Computed values

Calculations on Cu on Cd's site in zinc-blende CdTe (space group F-43m) (net spin 1 μB at charge 0 and 0 μB at charge -1) with HSE06 + one-dimensional multiphonon theory (remark: from an extrapolated curve; near or past the s-wave limit, so it only shows fast capture; such values missed their lab check badly, and real capture can be far faster) yield a direct multiphonon capture cross-section at 300 K (hole capture at charge -1) of 1.9e-13 cm², a direct multiphonon capture cross-section at 150 K (hole capture at charge -1) of 1.3e-13 cm², a direct multiphonon capture cross-section at 450 K (hole capture at charge -1) of 1.9e-13 cm², a direct multiphonon capture coefficient at 300 K (hole capture at charge -1) of 2.5e-06 cm³/s and an activation energy of the capture cross-section near 300 K (hole capture at charge -1) of 0.01 eV.
With r2SCAN + one-dimensional multiphonon theory with HSE06 coupling, we obtain for the Co<sub>Zn</sub> defect in sphalerite (zinc sulphide) (μ<sub>tot</sub>(q = 0) = 3 μB, μ<sub>tot</sub>(q = -1) = 2 μB) (remark: such values missed their lab check badly, and real capture can be far faster) a direct multiphonon capture cross-section at 300 K (electron capture at charge 0) of 1.8e-15 cm².
Calculations on the Ag<sub>In</sub> defect in bixbyite indium(III) oxide (space group No. 206) (In site, CN = 6 (O), d<sub>avg</sub> = 2.19 Å, M = 0 μB (q = 0), 1 μB (q = -1)) with HISS + one-dimensional multiphonon theory with HSE06 coupling (remark: depends on where the coupling is taken; such values missed their lab check badly, and real capture can be far faster) yield a direct multiphonon capture cross-section at 300 K (electron capture at charge 0) of 5.2e-19 cm².
With HSE06 + one-dimensional multiphonon theory, we obtain for the Ag<sub>Zn</sub>–v<sub>O</sub> center in wurtzite zinc oxide (μ<sub>tot</sub>(q = 0) = 1 μB, μ<sub>tot</sub>(q = -1) = 0 μB) (remark: one charge is never the lowest (negative U); near or past the s-wave limit, so it only shows fast capture; such values missed their lab check badly, and real capture can be far faster) a direct multiphonon capture cross-section at 300 K (electron capture at charge 0) of 2e-13 cm², a direct multiphonon capture cross-section at 150 K (electron capture at charge 0) of 3.1e-13 cm², a direct multiphonon capture cross-section at 450 K (electron capture at charge 0) of 1.5e-13 cm², a direct multiphonon capture coefficient at 300 K (electron capture at charge 0) of 4.7e-06 cm³/s and an activation energy of the capture cross-section near 300 K (electron capture at charge 0) of -0.02 eV.
Calculations on the Ca<sub>Ga</sub>–P<sub>N</sub> center in α-gallium nitride (μ<sub>tot</sub>(q = 0) = 1 μB, μ<sub>tot</sub>(q = -1) = 0 μB) with r2SCAN + one-dimensional multiphonon theory with HSE06 coupling (remark: the pair isn't bound at some charges; other routes probably dominate; such values missed their lab check badly, and real capture can be far faster) yield a direct multiphonon capture cross-section at 300 K (electron capture at charge 0) of 1.5e-21 cm².
With r2SCAN + one-dimensional multiphonon theory with HSE06 coupling, we obtain for Al on N's site in wurtzite AlN (space group P63mc) (net spin 0 μB at charge +4 and 1 μB at charge +3) (remark: the same atoms are lower as another defect; one charge is never the lowest (negative U); an unsure charge correction; one vibration describes it poorly; from an extrapolated curve; other routes probably dominate; depends on where the coupling is taken; such values missed their lab check badly, and real capture can be far faster) a direct multiphonon capture cross-section at 300 K (electron capture at charge +4) of 5.2e-23 cm².
Calculations on the Pt<sub>Zr</sub> defect in monoclinic zirconium dioxide (μ<sub>tot</sub>(q = 0) = 0 μB, μ<sub>tot</sub>(q = -1) = 1 μB) with HSE06 + one-dimensional multiphonon theory (remark: one charge is never the lowest (negative U); from an extrapolated curve; depends on where the coupling is taken; such values missed their lab check badly, and real capture can be far faster) yield a direct multiphonon capture cross-section at 300 K (electron capture at charge 0) of 2.1e-15 cm², a direct multiphonon capture cross-section at 150 K (electron capture at charge 0) of 2.3e-15 cm², a direct multiphonon capture cross-section at 450 K (electron capture at charge 0) of 2.2e-15 cm², a direct multiphonon capture coefficient at 300 K (electron capture at charge 0) of 1.4e-08 cm³/s and an activation energy of the capture cross-section near 300 K (electron capture at charge 0) of 0.00 eV.
Calculations on the Y<sub>Hf</sub>–H<sub>i</sub> center in monoclinic hafnia (space group No. 14) (μ<sub>tot</sub>(q = +1) = 1 μB, μ<sub>tot</sub>(q = 0) = 0 μB) with HISS + one-dimensional multiphonon theory with HSE06 coupling (remark: the host also self-traps holes; from an extrapolated curve; near or past the s-wave limit, so it only shows fast capture; such values missed their lab check badly, and real capture can be far faster) yield a direct multiphonon capture cross-section at 300 K (hole capture at charge 0) of 1.3e-14 cm².
With HISS + one-dimensional multiphonon theory with HSE06 coupling, we obtain for the C<sub>O</sub>–v<sub>O</sub> center in monoclinic gallium(III) oxide (O sites with 3 Ga ligands, mean bond length 1.91 Å, and 4 Ga ligands, mean bond length 2.01 Å, net spin moment 1 μB when the charge is +1 and 0 μB when it is 0, metastable geometry at charge +1) (remark: one charge is never the lowest (negative U); other routes probably dominate; depends on where the coupling is taken; such values missed their lab check badly, and real capture can be far faster) a direct multiphonon capture cross-section at 300 K (electron capture at charge +1) of 5e-17 cm².
With HISS + one-dimensional multiphonon theory with HSE06 coupling, we obtain for F on O's site next to a vacancy of O in α-quartz SiO2 (space group P3221) (net spin 1 μB at charge 0 and 0 μB at charge -1, in a metastable form at charge 0) (remark: it has rearranged away from the named sites; one vibration describes it poorly; near or past the s-wave limit, so it only shows fast capture; such values missed their lab check badly, and real capture can be far faster) a direct multiphonon capture cross-section at 300 K (electron capture at charge 0) of 1.8e-13 cm².
Calculations on the Cr<sub>In</sub> defect in zincblende indium phosphide (μ<sub>tot</sub>(q = +1) = 2 μB, μ<sub>tot</sub>(q = 0) = 3 μB) with r2SCAN + one-dimensional multiphonon theory with HSE06 coupling (remark: may be a broken-symmetry spin state; from an extrapolated curve; other routes probably dominate; such values missed their lab check badly, and real capture can be far faster) yield a direct multiphonon capture cross-section at 300 K (electron capture at charge +1) of 2.3e-20 cm².
Calculations on the Si<sub>Ga</sub>–v<sub>In</sub> center in InGaZnO<sub>4</sub> (IGZO) (space group No. 10) (ordered cation arrangement, at the In site with 6 O nearest neighbours, mean distance 2.19 Å, net magnetization 1 μB in charge state -1 and 0 μB in charge state -2) with HSE06 + one-dimensional multiphonon theory (remark: from an extrapolated curve; near or past the s-wave limit, so it only shows fast capture; such values missed their lab check badly, and real capture can be far faster) yield a direct multiphonon capture cross-section at 300 K (hole capture at charge -2) of 1.5e-13 cm², a direct multiphonon capture cross-section at 150 K (hole capture at charge -2) of 3e-13 cm², a direct multiphonon capture cross-section at 450 K (hole capture at charge -2) of 1e-13 cm², a direct multiphonon capture coefficient at 300 K (hole capture at charge -2) of 1.3e-06 cm³/s and an activation energy of the capture cross-section near 300 K (hole capture at charge -2) of -0.03 eV.